{"compound": "tetragonal Pb2Se3Sr2Te", "space_group": "No. 139", "method": "r2SCAN+rVV10", "bulk modulus B0 [GPa]": 48}
{"compound": "tetragonal AlCa2ClO3", "space_group": "No. 129", "method": "r2SCAN+rVV10", "bulk modulus B0 [GPa]": 72}
{"compound": "monoclinic CuGe8Rh7", "space_group": "No. 6", "method": "r²SCAN", "bulk modulus B0 [GPa]": 163}
{"compound": "hexagonal N4NaTaTi2", "space_group": "No. 194", "method": "r²SCAN", "bulk modulus B0 [GPa]": 202}
{"compound": "monoclinic As19CrTc9Te", "space_group": "No. 6", "method": "r2SCAN+rVV10", "bulk modulus B0 [GPa]": 138}
{"compound": "orthorhombic CsCuSe3Zr", "space_group": "No. 63", "method": "r²SCAN", "bulk modulus B0 [GPa]": 37}
{"compound": "SrCa3Zr16C12N8", "space_group": "R-3m", "method": "r²SCAN", "bulk modulus B0 [GPa]": 203}
{"compound": "tetragonal KNi2P4", "space_group": "No. 139", "method": "r²SCAN", "bulk modulus B0 [GPa]": 101}
{"compound": "orthorhombic Li2Si15SnY14", "space_group": "No. 25", "method": "r²SCAN", "bulk modulus B0 [GPa]": 81}
{"compound": "tetragonal BiBrCa2", "space_group": "No. 141", "method": "r²SCAN", "bulk modulus B0 [GPa]": 27}
{"compound": "monoclinic Ag4GaO12Ta3", "space_group": "No. 11", "method": "r²SCAN", "bulk modulus B0 [GPa]": 198}
{"compound": "SbSeBr", "space_group": "Pnma", "method": "r2SCAN+D4", "bulk modulus B0 [GPa]": 19}
{"compound": "tetragonal Al4Fe3Pd", "space_group": "No. 123", "method": "r²SCAN", "bulk modulus B0 [GPa]": 142}
{"compound": "triclinic CuErO6Y2", "space_group": "No. 2", "method": "r²SCAN", "bulk modulus B0 [GPa]": 157}
{"compound": "monoclinic Al3CaN5Si", "space_group": "No. 4", "method": "r²SCAN", "bulk modulus B0 [GPa]": 187}
{"compound": "Li7Hf14N18", "space_group": "P-3", "method": "r²SCAN", "bulk modulus B0 [GPa]": 158}
{"compound": "triclinic BCsKRbS5Sn", "space_group": "No. 2", "method": "r2SCAN+rVV10", "bulk modulus B0 [GPa]": 19}
{"compound": "hexagonal AuGaO2", "space_group": "No. 194", "method": "r²SCAN", "bulk modulus B0 [GPa]": 179}
{"compound": "rhombohedral Co8Hf2NbSc", "space_group": "No. 160", "method": "r²SCAN", "bulk modulus B0 [GPa]": 178}
{"compound": "trigonal Pt2Se3Tl", "space_group": "No. 164", "method": "r2SCAN+rVV10", "bulk modulus B0 [GPa]": 42}
{"compound": "rhombohedral MgPtSc8Te8", "space_group": "No. 148", "method": "r²SCAN", "bulk modulus B0 [GPa]": 56}
{"compound": "rhombohedral GaO6Rh3", "space_group": "No. 148", "method": "r²SCAN", "bulk modulus B0 [GPa]": 244}
{"compound": "orthorhombic InSr5", "space_group": "No. 62", "method": "r²SCAN", "bulk modulus B0 [GPa]": 14}
{"compound": "trigonal CaSi2Te6Y", "space_group": "No. 149", "method": "r2SCAN+rVV10", "bulk modulus B0 [GPa]": 24}
{"compound": "orthorhombic LiN3Ta2", "space_group": "No. 59", "method": "r²SCAN", "bulk modulus B0 [GPa]": 238}
{"compound": "orthorhombic HfO7Ta2", "space_group": "No. 62", "method": "r²SCAN", "bulk modulus B0 [GPa]": 162}
{"compound": "tetragonal KSc(C2O4)2·4H2O", "space_group": "No. 88", "method": "r²SCAN", "bulk modulus B0 [GPa]": 40}
{"compound": "orthorhombic BCu3S3", "space_group": "No. 62", "method": "r2SCAN+rVV10", "bulk modulus B0 [GPa]": 84}
{"compound": "tetragonal Al2Ga2MnRe3Si4", "space_group": "No. 99", "method": "r²SCAN", "bulk modulus B0 [GPa]": 211}
{"compound": "tetragonal Ca5ClIIr2", "space_group": "No. 140", "method": "r²SCAN", "bulk modulus B0 [GPa]": 39}
{"compound": "orthorhombic Cu2Li2SiTe4", "space_group": "No. 62", "method": "r²SCAN", "bulk modulus B0 [GPa]": 38}
{"compound": "orthorhombic LuNi", "space_group": "No. 62", "method": "r²SCAN", "bulk modulus B0 [GPa]": 96}